Compound & Symmetry & Case & Theory & Remark & Result & lab value \\
\hline
Zn$_{4}$Cd$_{3}$S$_{3}$Te$_{4}$ & #160 & - & HSE06 & - & calculated largest E$_{g}$ near the Fermi energy 0.783 eV; calculated energy separation between the highest filled and lowest empty states 0.783 eV & - \\
Pd$_{3}$La$_{3}$Cd$_{2}$Li & #38 & - & PET-OMAD-S (machine-learned potential) & - & G$_{Hill}$ 22.28 GPa; modulus of elasticity (Hill average) 60.08 GPa; maximum zone-centre phonon frequency ω$_{max}$ of the modelled cell 314.4 1/cm; ΔE$_{mix}$ vs. P$\bar{6}$2m LiLaPd and P$\bar{6}$2m CdLaPd -8.098 meV atom⁻¹; isotropic Poisson ratio (VRH) 0.348; longitudinal sound speed in the polycrystalline material 3.483 km s⁻¹ & - \\
Al$_{3}$AgNiPt & #156 & (11$\bar{2}$0) face, 7.2 Å film & r2SCAN & - & mean nearest-neighbour distance 2.478 Å; film thickness (nucleus to nucleus) 5.986 Å; closest atom–atom distance 2.347 Å & - \\
Sn$_{2}$Pt$_{7}$Ba$_{3}$ & #12 & - & HSE06 & - & electronic DOS in a window of about ±0.4 eV centered on the Fermi energy 0.313 states/eV per atom & - \\
TiZr$_{2}$S$_{6}$ & #164 & N incorporated on the S sublattice (site 2 of 3), 1 in 24 & r2SCAN+D3(BJ)-ATM & doubtful & substitutional energy 1.90 eV & - \\
NiCo$_{3}$ & #221 & (1 1 1) face, 4.0 Å film & mBEEF & - & electron work function 4.94 eV & - \\
Co$_{5}$SrP$_{2}$ & #71 & - & HSE06 & - & E$_{f}$ -0.04 eV/atom & - \\
GaRuSr$_{4}$O$_{8}$ & #65 & neutral vacant Sr site (site 1 of 2), 28-atom cell & r2SCAN & not the ground state & calculated largest E$_{g}$ near the Fermi energy 1.530 eV; calculated energy separation between the highest filled and lowest empty states 0.000 eV & - \\
AlAg$_{2}$La$_{8}$ & #12 & (1 1 0) face, 4.9 Å film & r2SCAN-L & - & electron work function 2.85 eV & - \\
Ga$_{2}$Pt$_{2}$FeMnTi$_{2}$ & #115 & Cu incorporated on the Mn sublattice, 1 in 4 & r2SCAN & - & largest local spin magnetic moment μ$_{spin}$ 3.693 Bohr magnetons & - \\
W$_{4}$Ta$_{2}$Ti & #12 & (0 0 1) face, 14.2 Å film & PBEsol & - & calculated band gap 0.00 eV & - \\
WRuO$_{5}$ & #38 & - & TM & doubtful: it includes the strain energy of another functional's geometry & E$_{f}$ -1.51 eV/atom & - \\
AuAg2In & I4/mmm & Pb substituting for Ag, 1 in 18 & r2SCAN & - & substitutional energy 0.74 eV & - \\
Ga$_{2}$GeSe & #122 & (1 1 0) face, 8.1 Å film & HISS & - & calculated smallest direct gap 1.854 eV & - \\
wurtzite-stannite Cu$_{2}$MgSiS$_{4}$ & - & B incorporated on the Cu sublattice, 1 in 8 & HSE06 & - & calculated largest E$_{g}$ near the Fermi energy 2.525 eV; calculated energy separation between the highest filled and lowest empty states 2.525 eV & undoped Cu2MgSiS4 (orthorhombic, Pmn21): band gap = 3.2 eV \\
PdTa$_{2}$ & #129 & (1 0 0) face, 8.2 Å film & MS1 & - & electron work function 3.90 eV & - \\
Cu$_{3}$Co & #12 & (0 1 0) face, 4.9 Å film & HISS & doubtful & spin polarization near the Fermi level 1.27 % & - \\
RhRuCaC$_{2}$ & #119 & (1 0 0) face, 3.7 Å film & r2SCAN+SOC & doubtful & electron work function 4.70 eV & - \\
AlPt$_{5}$Mg$_{4}$ & #123 & (1 1 0) face, 8.3 Å film & r2SCAN & - & electron work function 4.25 eV & - \\
La$_{2}$CaAs$_{2}$ & #127 & (1 0 0) face, 4.0 Å film & HSE06 & - & calculated band gap 0.00 eV & - \\
A15 AuNb$_{3}$ & - & As incorporated on the Nb sublattice, 1 in 24 & r2SCAN & - & lattice parameter along the a axis 5.217 Å; average nearest-neighbor distance at the 14-coordinate dopant site 3.044 Å; relative change in volume per atom -0.029 % & - \\
NaIBr$_{2}$ & #194 & Se incorporated on the Br sublattice, 1 in 16 & BLYP & - & M$_{tot}$ per cell 1.001 Bohr magnetons; largest local spin magnetic moment μ$_{spin}$ 0.269 Bohr magnetons & - \\
PtBa$_{2}$Si & #38 & Zn incorporated on the Si sublattice, 1 in 8 & HSE12s & - & electronic DOS in a window of about ±0.4 eV centered on the Fermi energy 0.534 states/eV per atom & - \\
cadmium diarsenide & #98 & Cu incorporated on the Cd sublattice, 1 in 8 & r2SCAN & - & substitutional energy 1.25 eV & - \\
BaAgSbSe3 & P21/m & (110) surface, 11.3 Å film & PBEsol & - & VBM depth below vacuum 4.34 eV & - \\
Ga$_{2}$BaSe$_{4}$ & #66 & - & r2SCAN & - & lattice parameter along the a axis 6.299 Å; b 11.40 Å; c 11.46 Å & - \\
GaTaSc & #129 & Si incorporated on the Ga sublattice, 1 in 8 & HSEsol & - & electronic DOS in a window of about ±0.4 eV centered on the Fermi energy 0.398 states/eV per atom & - \\
V$_{4}$NbTi & #216 & neutral vanadium-on-Ti antisite, 24-atom cell, from the pure elements & PBEsol & - & formation energy E$_{f}$ 0.24 eV & - \\
TiHf2NbO8 & Pmm2 & neutral O vacancy (site 5 of 8), 24-atom cell & r2SCAN & - & electronic DOS in a window of about ±0.4 eV centered on the Fermi energy 0.204 states/eV per atom & - \\
Ga$_{3}$In$_{5}$Te$_{8}$ & #139 & neutral vacant In site (site 2 of 2), 32-atom cell & HSE06 & - & electronic DOS in a window of about ±0.4 eV centered on the Fermi energy 0.337 states/eV per atom & - \\
Al$_{5}$Ag$_{4}$ & #2 & - & HSE06 & doubtful: it includes the strain energy of another functional's geometry & E$_{f}$ -0.02 eV/atom & - \\
Sn$_{2}$GeS$_{2}$Se$_{4}$ & - & Bi incorporated on the Sn sublattice in a sheet, 25% Bi & r2SCAN & - & thickness between the outermost atoms 3.131 Å; average nearest-neighbor distance at the 6-coordinate dopant site 2.771 Å; per-atom area change ΔA/A$_{0}$ 1.783 % & - \\